RPBE ΔSCF on r2SCAN+rVV10 geometries run on bare Cu(111), C atom (bonded to O and 2 C, and to Cu of the surface; C-O 1.31 Å, C-C 1.40 to 1.53 Å, C-surface Cu 2.36 Å) of intact adsorbed hexafluoroacetylacetone (enol), coverage 1.14 per nm² (remark: its lab check passed, but had no case like this) finished: Fermi-referenced C 1s XPS binding energy calibrated to a single measured peak = 285.62 eV
rev-vdW-DF2 run on adsorbed CH₃CHCHC(CH₃)O on Al/Ni-terminated NiAl(110) finished: ΔE_ZPE,ads = 0.01 eV, Bader charge on the adsorbate (net) = -1.23 e, work function change upon adsorption at one adsorbate per 0.94 nm² = -0.78 eV, highest harmonic wavenumber of the adsorbate = 3009 cm-1
ωB97M-V/SMD//B3LYP-D4 run on the second intermediate in the aqueous cleavage of the Ge-Si bond of Ge(OH)2F-SiH3 (a cluster model of SiGe) by F⁻, 3 further explicit waters, etchant at 1 mol/L, associative path; at this point: with the bond broken and a new group on the center finished: intrinsic atomic orbital (IAO) charge on the Ge center = 1.88 e, charge of the departing Si atom in the intrinsic atomic orbital basis = -0.20 e
HSE06 on r2SCAN geometries run on non-crystalline In–Ga–Zn oxide with [In]:[Ga]:[Zn] = 4:2:3, O atom (bonded to 1 Ga and 3 Zn; 3.40 Å from the defect) at an O vacancy holding one H (charge -1; as H on metal; the missing O was bonded to 3 In; nearest metals In at 1.4 Å, In at 2.1 Å, In at 2.3 Å, Zn at 2.9 Å and Zn at 3.3 Å) (remark: such values missed their lab check; a learned potential made the glass; it may ionize in a larger cell; metals trap two of the electrons, and in HSE06 such forms are almost never as stable as charge +1) finished: nuclear quadrupole coupling constant C_Q of ¹⁷O = -3.95 MHz
r2SCAN on r2SCAN+rVV10 geometries run on Si(100)-p(2×2) (clean, buckled dimers), surface Si atom (bonded to 3 Si, and to Si of the adsorbate; 0.4 Å below the adsorbate-free surface's top heavy atom; one of 2 alike) beside intact adsorbed SiH2, θ = 0.85 nm⁻² finished: Bader effective charge of silicon in the ground state = -0.10 e, Bader charge of Si with the core hole (hole charge included) = -1.41 e, spread of the Si 2p3/2 initial-state shifts across like atoms (highest minus lowest) = 0.19 eV
r2SCAN with HSE06 band edges run on germanium, Pt_Ge (remark: a further charge may be stable; this method missed its lab check) finished: highest stable charge state = 0.00 e, lowest charge state that is stable = -1 e
r2SCAN meta-GGA run on S substituting for Co at the coincidence interface of Si-terminated CoSi2(111) with Ti(0001), areal solute density 1/0.86 nm⁻², commensurate 7:12 surface cells, θ = 10.9°, ε(Ti) = -2.2%, -2.2% (remark: not checked against measurements; an idealized interface, with no sites tried inside the Ti; the partner has distorted; the fracture surfaces are metastable; a lower, rearranged form isn't counted; the host has moments that may be an artifact; the interface was relaxed in a higher electronic state; the conductor would break within itself first) finished: free-surface segregation energy from a substitutional site in bulk CoSi2 (negative if bound) (solute on the Ti fracture surface) = -4.08 eV
transition-state theory on optB88-vdW//r2SCAN+rVV10 run on amorphous SiO₂ with 4.1 OH per 100 Å² of surface, bis(ethylcyclopentadienyl)ruthenium adsorbed on a full inhibitor layer of benzotriazole (bound by benzotriazole + OH* → C6H4N3* + H2O; 2.1 per nm²), in-plane cell area 1.45 nm², pressure of the gas 10 Pa (remark: not checked against measurements; one patch of a glass that a learned potential made; the slab has a lower form; with estimated vibrations) finished: log10 of the fractional coverage of physisorbed or chemisorbed intact molecules in equilibrium with the gas at 250 °C, not counting reactions = -2.3
r2SCAN meta-GGA run on H at an interstitial site in amorphous Ga-Zn oxide (Ga:Zn = 1:2 at. ratio), q = 0, d(H–Zn) = 1.78, 1.81, 1.98 Å, shortest d(H–O) = 2.46 Å (remark: a learned potential made the glass) finished: net Bader charge of H = -0.28 e
harmonic transition-state theory on r2SCAN+rVV10//rev-vdW-DF2 run on decomposition of adsorbed HI to H and I adatoms on Si-terminated tetragonal-phase MoSi₂(112) already carrying 14.5 O adatoms per square nanometer, in-plane cell area 1.24 nm² (remark: the same calculation in rev-vdW-DF2 missed its lab check on clean surfaces' barriers; the surface itself rearranges; the layer has a lower arrangement that the search missed; may include a further rebuilding of the surface; the products may have a lower form, or attract) finished: 300 °C reverse rate constant per site at unit coverages, log10(k/s⁻¹) = -0.1
r2SCAN+rVV10 run on antipolar orthorhombic (Pbca) HfO2 with Ca on 3.12% of the cation sites and compensating vacancies on 1.56% of the O sites, clamped to the polar phase's (111) plane at -1% biaxial strain, in its own lowest orientation, one quasi-random Hf31CaO63 cell finished: mean Bader charge on Ca atoms = 1.57 e, mean Bader charge on Hf atoms = 2.73 e, mean Bader charge on O atoms = -1.37 e
PBEsol ΔSCF on r2SCAN+rVV10 geometries run on bare Ru(0001), surface Ru atom (bonded to 9 Ru, and to O of the adsorbate; 0.1 Å above the adsorbate-free surface's top heavy atom; one of 3 alike) beside reacted N2O (split into N2 (on Ru) and O (on Ru)), coverage 0.99 per nm² (remark: other products may be lower) finished: Fermi-referenced Ru 3d5/2 XPS binding energy calibrated to a single measured peak = 279.97 eV, Ru 3d5/2 binding energy shift relative to the substrate peak = -0.02 eV
a collision-limit estimate on CCSD(T)//PBE0-D3(BJ) run on the gas-phase reaction Ti(NMe2)3(OEt) → Ti(NMe2)2(OEt) + NMe2 (remark: not checked against measurements) finished: log10 of the upper-bound first-order rate constant (s⁻¹) in the high-pressure limit at 200 °C = -17.2, log10 of the upper-bound first-order rate constant (s⁻¹) in the high-pressure limit at 300 °C = -10.7, log10 of the upper-bound first-order rate constant (s⁻¹) in the high-pressure limit at 400 °C = -6.1
optB88-vdW//rev-vdW-DF2 run on the reaction C2* → 2 C* on Mo(110) (remark: not checked against measurements) finished: reaction energy relative to isolated adsorbed species, without coadsorbate interactions = 0.21 eV
DFT (PBEsol) run on a 3-atom Mo cluster on a free monolayer of MoS2, with one top S in 16 missing, unreacted with the surface (remark: the same calculation in r2SCAN+rVV10 missed its lab check; rests on an intact structure that is metastable against reacting with the surface; the flat form isn't level) finished: energy of the heaped or upright form less the flat-lying form = 0.69 eV
PBE0-D3(BJ) run on gaseous ReO3H finished: Re-L bond length (L bound through O) = 1.687 angstrom, Re-L bond length (L bound through H) = 1.666 angstrom, IAO partial charge of the central Re atom = 1.87 e, Bader charge of the central Re atom = 2.65 e
DFT (PBEsol) run on a 3-atom W cluster on bare GaN(10-10), lowest form found, unreacted with the surface (remark: the same calculation in r2SCAN+rVV10 missed its lab check; rests on an intact structure that is metastable against reacting with the surface) finished: E_detach (one atom to an isolated adatom) = 1.67 eV
r2SCAN+rVV10 run on a free-standing (100) film of 6 cation layers cut from polar orthorhombic (Pca21) ZrO2, polar axis c, with 1 × (O replaced by 2 Cl) on each face per 26 Å² cell (remark: not checked against measurements) finished: average metal–oxygen bond distance for surface O bonded to 4 cations = 2.20 angstrom, mean QTAIM charge of surface O with 4 nearest-neighbour cations = -1.35 e
RPBE//rev-vdW-DF2 run on CH overlayer on Ni(111), in-plane cell area 0.85 nm² (remark: not checked against measurements) finished: average formation energy per adsorbate at a coverage of 1.2 nm⁻², relative to gas-phase CH₄ and H₂ = 1.43 eV, average formation energy per adsorbate at a coverage of 4.7 nm⁻², relative to gas-phase CH₄ and H₂ = 1.44 eV, average formation energy per adsorbate at a coverage of 7.1 nm⁻², relative to gas-phase CH₄ and H₂ = 1.52 eV, average formation energy per adsorbate at a coverage of 9.4 nm⁻², relative to gas-phase CH₄ and H₂ = 1.60 eV, average formation energy per adsorbate at a coverage of 10.6 nm⁻², relative to gas-phase CH₄ and H₂ = 1.71 eV, average formation energy per adsorbate at a coverage of 11.8 nm⁻², relative to gas-phase CH₄ and H₂ = 1.81 eV
r2SCAN+rVV10 run on amorphous TiO2 with 4.1 OH per nm², reaction O-H* + Ru(EtCp)(NC4H4) → O-Ru(NC4H4)* + EtCpH (Ru(EtCp)(NC4H4) = (ethylcyclopentadienyl)(pyrrolyl)ruthenium), 1.46 nm² cell (remark: one patch of a glass that a learned potential made; other bonds change too) finished: interatomic distance across the newly formed Ru–O bond in the relaxed product = 1.94 angstrom
transition-state theory on rev-vdW-DF2//r2SCAN+rVV10 run on clean C54-TiSi₂(001) surface, reaction [C2H5O]* + MoO2Cl2 → Cl* + [C2H5O]MoO2Cl at a full inhibitor layer of ethanol (bound by EtOH → C2H5O* + H*; 5.1 per nm²), in-plane cell area 1.57 nm², pressure of the gas 10 Pa (remark: not checked against measurements; from a constrained structure, not a true saddle; other bonds change too; the slab has a lower form; the top may be a constrained point on the way into the layer; with estimated vibrations) finished: common logarithm of the net per-site reaction rate in s⁻¹ at 250 °C, competition from other reactions ignored = -2.7, common logarithm of the net per-site reaction rate in s⁻¹ at 400 °C, competition from other reactions ignored = -2.3, common logarithm of the net per-site reaction rate in s⁻¹ at 550 °C, competition from other reactions ignored = -2.0
r2SCAN meta-GGA run on amorphous In-Ga-Zn oxide (In:Ga:Zn = 1:1:4), O atom (bonded to 1 In and 3 Zn; 4.00 Å from the defect) at an O vacancy holding two H (charge +2; as one H on metal and a hydroxyl; the missing O was bonded to 2 Ga and 1 Zn; nearest metals Ga at 1.8 Å, Zn at 1.9 Å, Ga at 2.0 Å, Ga at 3.2 Å and Ga at 3.4 Å) (remark: not checked against measurements; a learned potential made the glass; without the cell's charged background, about 0.2 eV higher per unit of positive charge; with the core hole its sign may differ) finished: initial-state ΔBE(O 1s) vs. the O mean in the defect-free film = 0.12 eV, O 1s BE shift (initial state only, same atom, defective minus pristine) = 0.03 eV
r2SCAN+rVV10 run on gallium-doped wurtzite Al₀.₈₃Sc₀.₁₇N (8.33% of cation sites), no applied stress, one SQS realization with cell contents Al₃₆Sc₈Ga₄N₄₈ finished: ρ = 3.580 g/cm^3, effective polar phonon frequency perpendicular to c = 632 cm-1, ω_eff,∥ of the polar phonons (∥ c) = 549 cm-1
LAK on r2SCAN geometries run on non-crystalline In–Ga–Zn oxide with [In]:[Ga]:[Zn] = 4:1:1, O atom (bonded to 3 In and 1 Ga at 1.86 to 2.59 Å), quenched structure 4, no defects (remark: such values missed their lab check; a learned potential made the glass) finished: nuclear quadrupole coupling constant C_Q of ¹⁷O = -3.04 MHz
r2SCAN+rVV10 on rescaled rev-vdW-DF2 geometries run on As in place of one Rh atom 0.8 Å below the Si-terminated MnP-type RhSi(011) surface, axes b < a < c, As relaxes off the site (remark: the same calculation in rev-vdW-DF2 missed its lab check on pure metals; metastable, as the impurity lies lower away from the site) finished: substitution energy of As for Rh (As referenced to gas-phase AsH₃ minus 3/2 H₂, Rh to solid Rh) = 1.27 eV
r2SCAN meta-GGA run on amorphous InGaZnO4 (cooled at 3 K/ps), O atom (bonded to 1 In, 1 Ga and 2 Zn; 3.55 Å from the defect) at interstitial H (charge +1; as a hydroxyl; nearest metals Zn at 2.6 Å, Ga at 2.6 Å, Zn at 2.7 Å, In at 2.8 Å and In at 3.2 Å) (remark: not checked against measurements; a learned potential made the glass; includes a lasting rearrangement of the glass; without the cell's charged background, about 0.2 eV higher per unit of positive charge; with the core hole its sign may differ) finished: initial-state ΔBE(O 1s) vs. the O mean in the defect-free film = -0.49 eV, O 1s BE shift (initial state only, same atom, defective minus pristine) = -0.14 eV
RPBE on r2SCAN geometries run on iron monoaluminide in Pm-3m, #221, glide on (112) with slip vector 1/2[11-1] (remark: not checked against measurements) finished: γus (normal relaxation only) = 1051 mJ/m², generalized stacking fault energy (GSFE) at the end of the slip path, relaxed only normal to the fault plane = 517 mJ/m²
ωB97X-D3(BJ) run on gaseous Si(NEt2)(OMe)2⁻, singlet, anion of: (diethylamido)dimethoxosilicon finished: R_Si–N = 1.791 angstrom, minimum Si–O distance between central atom and ligand = 1.741 angstrom, longest Si(center)–O(ligand) distance = 1.758 angstrom, minimum bond angle θ(N–Si–O) = 98 deg, maximum N-Si-O angle = 100 deg, angle subtended at Si by two O atoms = 94 deg
rev-vdW-DF2 run on CCCC* + C2* formation from open-chain C6* on TaSi₂(10-12) with Si termination, chain-C6: a chain of bare carbon atoms (remark: this method missed its lab check) finished: barrier height from the adsorbed reactant to the transition state = 1.35 eV
RPBE run on In/Co(0001) (single adatom) finished: closest Co separation at the energetically most favourable adsorption site = 2.77 angstrom, elevation above the unadsorbed surface's outermost atom at the energetically lowest site = 2.38 angstrom, Bader charge at the lowest-energy site = 0.36 e, magnitude of the Hirshfeld atomic spin population N↑ − N↓ of the adatom at the minimum-energy site = 0.12 μB
r2SCAN meta-GGA run on LN in R3c, #161, LiNbO₃-type, (01-12)[0-111] shear, other stress components relaxed finished: Nb-O bond length (most elongated bond of this type) under a shear strain of 21% = 2.909 angstrom
PBE0-D3(BJ)/SMD//B3LYP-D4 run on the aqueous cleavage of the Si-N bond of Si(NH2)2(OH)-NHSiH3 (a cluster model of silicon nitride) by H2F3⁻, 3 further explicit waters, etchant at 1 mol/L, associative path (remark: this method missed its lab check; the change with temperature is unreliable; probably overstates the barrier, as another protonated group would leave first; ωB97M-V's Si-N barriers are far below those from measured etch rates) finished: log10 of the per-bond transition state theory rate in s⁻¹ at 80 °C in 1 M etchant = 6.1